Computed values

α-cristobalite SiO2(101) with 4.9 single silanols per nm², reaction O-MoOCl3* + H2S → O-MoOCl2(SH)* + HCl (co-reactant's ligand exchange; following O-H* + MoOCl4 → O-MoOCl3* + HCl; the grafted Mo is bonded to one O of the surface), 1.63 nm² cell by r2SCAN+rVV10 (remark: this method missed its lab check on barriers) => activation barrier (from the adsorbed state) 0.54 eV, transition-state energy (relative to the separated reactants) 0.06 eV, reverse barrier (from the adsorbed products) 0.09 eV, overall barrier (largest rise from any state to a later one, desorption included) 0.74 eV
2×1-reconstructed clean Si(001), reaction NH3(g) → NH2* + H* (dissociative adsorption) at the two atoms of one dimer (bare Ge and bare Ge), slab model with a 2.36 nm² lateral cell by RPBE//r2SCAN+rVV10 (remark: r2SCAN+rVV10 missed its lab check on barriers; the adsorbed state is at another site) => activation barrier (from the adsorbed state) 1.73 eV
magnesium monoxide, B incorporated on the Mg sublattice, defect charge +1, B relaxes away from the ideal site by r2SCAN meta-GGA => distance from B to O (the 3 nearest O among the neighbors of B and of its starting site) 1.41 Å, stretching force constant between B and O (the 3 nearest O among the neighbors of B and of its starting site) 18.9 eV/Å², distance from B to O (the 4th to 6th nearest O among the neighbors of B and of its starting site) 2.83 Å, stretching force constant between B and O (the 4th to 6th nearest O among the neighbors of B and of its starting site) -1.6 eV/Å²
layered perovskite Sr3Ti2O7 (Ruddlesden-Popper type) with Hf occupying 1 of the Ti sites in every 2 formula units, stress-free, space group C2, the ideal Ruddlesden-Popper cell's axes a ≤ b by DFT-LDA (remark: not checked against measurements; its symmetry isn't settled) => lattice constant a 3.878 Å, lattice constant b 3.878 Å, lattice constant c 20.379 Å, volume per formula unit 153.25 Å³, mean bond angle at the anions that join octahedra 170.6 degrees